When IrF adsorbed on the Ir(111) surface precovered with 23.3 × 10^14 B atoms/cm² (A = 1.03 nm²) is calculated with r²SCAN+rVV10//rev-vdW-DF2 (remark: the same calculation in rev-vdW-DF2 missed its lab check on clean surfaces; the surface itself rearranges; the search may have missed a lower arrangement of the layer), the formation energy (against Ir(s), HF(g) and H2(g)) is -0.59 eV and the change in adsorption energy from the clean surface (positive if weaker) is -1.24 eV.
We ran optB88-vdW//rev-vdW-DF2 on the SiBr2CH3–MoSi2(110) adsorption system (tetragonal substrate, molybdenum/silicon surface termination) (remark: the same calculation in rev-vdW-DF2 missed its lab check) and found that its formation energy (against CH4(g), SiH4(g), HBr(g) and H2(g)) is -3.39 eV.
We ran RPBE//rev-vdW-DF2 on Pt(PF3)2 adsorbed on the Pt (111) facet (remark: the same calculation in rev-vdW-DF2 missed its lab check; some starts fell apart, so it may be short-lived) and found that its formation energy (against Pt(s), HF(g), PH3(g) and H2(g)) is -3.66 eV.
When SiH2CH3 adsorbed on silicon-terminated IrSi(011) (lattice axes b < a < c) with a precoverage of 7.6 Si per nm² (A = 1.57 nm²) is calculated with rev-vdW-DF2 (remark: this method missed its lab check on clean surfaces), the formation energy (against CH4(g), SiH4(g) and H2(g)) is -0.54 eV and the change in adsorption energy from the clean surface (positive if weaker) is 0.79 eV.
When SiHI2 adsorbed on Ru/Si-terminated CsCl-type RuSi(110) precovered with 6.2 CO per nm² (A = 0.97 nm²) is calculated with r²SCAN+rVV10//rev-vdW-DF2 (remark: the same calculation in rev-vdW-DF2 missed its lab check on clean surfaces), the formation energy (against HI(g), SiH4(g) and H2(g)) is -2.96 eV and the change in adsorption energy from the clean surface (positive if weaker) is 0.68 eV.
We ran RPBE//rev-vdW-DF2 on Ru(chd) adsorbed on Ru(10-15) precovered with 11.8 O per nm² (1.35 nm² cell, chd: 1,3-cyclohexadiene) (remark: the same calculation in rev-vdW-DF2 missed its lab check on clean surfaces; the layer rearranges into a higher form than its reference, and a lower one may exist; the search may have missed a lower arrangement of the layer) and found that its formation energy (against Ru(s), CH4(g) and H2(g)) is 7.77 eV.
When near-interface H interstitial in Si4O5N2/Si(001) (0.0 Å into amorphous Si4O5N2 from interface 1, bonded to 1 Si at charge +1 and to 1 Si at charge -1, EF at the Si VBM, H2 molecule reference) is calculated with r²SCAN (remark: one site in one model; includes a wider rearrangement of the stack; not converged with the cell's size; not checked against measurements), the formation energy (charge -1) is 0.62 eV.
We ran RPBE//rev-vdW-DF2 on CH3CHOH adsorbed on a (111) rhodium surface already carrying 1.9 acetylacetonate groups per square nanometer (1.57 nm² cell, acac: acetylacetonate) (remark: the same calculation in rev-vdW-DF2 missed its lab check on clean surfaces) and found that its formation energy (against CH4(g), H2O(g) and H2(g)) is 2.88 eV.
We ran HSE06 on interstitial hydrogen in amorphous indium tungsten oxide (In:W = 5:1) (averaged across 3 sites, 3 In around each site, EF = Ec, μ referenced to ½E(H2)) (remark: a learned potential made the glass; not checked against measurements; single trapped electrons weren't searched, and may be lower in hybrids) and found that its formation energy (charge -1, counting only the hydride at -1) is 0.95 eV.
We ran rev-vdW-DF2 on Ni-terminated δ-Ni2Si(100) (axes b < a < c) precovered with 7.6 CH3 per nm² with adsorbed atomic H (A = 1.05 nm²) (remark: this method missed its lab check on clean surfaces; the search may have missed a lower arrangement of the layer) and found that its formation energy (against H2(g)) is -0.05 eV and its change in adsorption energy from the clean surface (positive if weaker) is 0.22 eV.
When Cl_O in amorphous In-Zn oxide (In:Zn = 2:1) (O site with bond lengths of 1.96, 2.04 Å (O–Zn) and 2.13, 2.20 Å (O–In) before defect formation, εF at the CBM, μ = ½E(Cl2) and ½E(O2)) is calculated with DD-PBE0 (remark: a learned potential made the glass; not checked against measurements; one site in one model), the formation energy (charge +1) is 1.61 eV.
We ran RPBE//rev-vdW-DF2 on single H atom on CoAl(110) (Al/Co termination) with 6.6 preadsorbed AlCl per nm² (A = 0.91 nm²) (remark: the same calculation in rev-vdW-DF2 missed its lab check on clean surfaces) and found that its formation energy (against H2(g)) is -0.47 eV and its change in adsorption energy from the clean surface (positive if weaker) is 0.13 eV.
When an O vacancy near the interface of HfSiO4 on Si(001) (1.2 Å into the amorphous HfSiO4 from interface 2, the lower (001) face of Si against HfSiO4, at a site bonded to 1 Hf + 1 Si, Fermi level at the VBM of Si, against O2 molecules) is calculated with HSE06 (remark: one site in one model; not converged with the cell's size; a lower structure may be missing; not checked against measurements), the formation energy (charge +2) is 6.04 eV.
We ran r²SCAN on H_i near the SiO2/GaN(1-100) interface (5.3 Å into the GaN from interface 1, bonded to 1 N at charge +1, bonded to 3 Ga at charge -1, Fermi level at the VBM of GaN, against H2 molecules) (remark: one site in one model; not checked against measurements) and found that its formation energy (charge 0) is 2.89 eV and its formation energy (charge -1) is 4.27 eV.
We ran RPBE//rev-vdW-DF2 on SiClI2 on a NiSi(010) surface terminated by both Ni and Si atoms (indexed with b < a < c) (remark: the same calculation in rev-vdW-DF2 missed its lab check) and found that its formation energy (against HCl(g), SiH4(g), HI(g) and H2(g)) is -2.33 eV.
We ran HSE06 on interstitial O near the interface of Al2O3 on cation-terminated In0.5Ga0.5As(001) (6.0 Å into the In0.5Ga0.5As from interface 2, the lower cation-terminated (001) face of In0.5Ga0.5As against Al2O3, bonded to 1 As + 1 Ga + 1 In at charge +2, bonded to 2 Ga + 2 In at charge -2, Fermi level at the VBM of In0.5Ga0.5As, against O2 molecules) (remark: one site in one model; its depth differs with its charge; not checked against measurements) and found that its formation energy (charge +2) is -1.22 eV, its formation energy (charge +1) is -0.95 eV and its formation energy (charge -2) is 1.07 eV.
We ran HISS on near-interface O interstitial in Al2O3/Ge(001) (0.5 Å into the Ge from interface 2, the lower (001) face of Ge against Al2O3, bonded to 3 Ge at charge 0, bonded to 1 Al + 2 Ge at charge -2, Fermi level at the VBM of Ge, against O2 molecules) (remark: one site in one model; includes a wider rearrangement of the stack; the defect moves or rebonds away from this site; not converged with the cell's size; its depth differs with its charge; not checked against measurements) and found that its formation energy (charge -2) is 0.48 eV.
When Hf(HN(CH3)2)(N(CH3)2)2Cp(NH) adsorbed on Hf/N-terminated HfN(100) is calculated with rev-vdW-DF2 (remark: this method missed its lab check; some starts fell apart, so it may be short-lived), the formation energy (against Hf(s), CH4(g), NH3(g) and H2(g)) is 5.00 eV.
We ran HSE06 on F_O in amorphous In-Ga-Zn-O (In:Ga:Zn = 2:3:1) (site: O, original coordination: 2 Ga (1.87, 1.93 Å) + 1 In (2.18 Å), Fermi level: CBM, reference states: ½F2 and ½O2) (remark: a learned potential made the glass; not checked against measurements; one site in one model) and found that its formation energy (charge -1) is 1.57 eV.
When a Si vacancy near the interface of SiO2 on 4H-SiC(11-20) (2.3 Å into the 4H-SiC from interface 1, at a site bonded to 4 C, Fermi level at the VBM of 4H-SiC, against Si) is calculated with r²SCAN (remark: one site in one model; the defect moves or rebonds away from this site; a broken-symmetry spin state; not checked against measurements), the formation energy (charge 0) is 6.69 eV.
We ran HISS on Al on Zr's site near the interface of amorphous ZrO2 on amorphous Al2O3 (2.7 Å into the amorphous ZrO2 from interface 1, at a site bonded to 8 O, Fermi level at the VBM of amorphous ZrO2, against fcc Al and hcp Zr) (remark: one site in one model; includes a wider rearrangement of the stack; a hybrid's energy for a metal is a doubtful reference; not checked against measurements) and found that its formation energy (charge +1) is 2.30 eV.
When a germanium vacancy close to the Ge(001)/SiO2 interface (site coordinated to 4 Ge in the Ge layer, 7.7 Å from interface 1, Fermi level at the top of the Ge valence band, with respect to elemental Ge) is calculated with HSE06 (remark: one site in one model; not checked against measurements), the formation energy (charge -4) is 5.00 eV.
When a Si vacancy near the interface of Si2N2O on Si(001) (2.3 Å into the Si from interface 1, at a site bonded to 4 Si, Fermi level at the VBM of Si, against Si) is calculated with r²SCAN (remark: one site in one model; a nearby site is lower; a lower state of another sort isn't counted; includes a wider rearrangement of the stack; not checked against measurements), the formation energy (charge +1) is 2.61 eV.
When O interstitial near the o-Hf0.5Zr0.5O2(100)/a-Al2O3 interface (4.1 Å into the amorphous Al2O3 from interface 1, bonded to 3 Al at charge 0, bonded to 3 Al at charge -2, Fermi level at the VBM of orthorhombic Hf0.5Zr0.5O2, against O2 molecules) is calculated with HISS (remark: one site in one model; the defect moves or rebonds away from this site; not checked against measurements), the formation energy (charge 0) is 0.93 eV.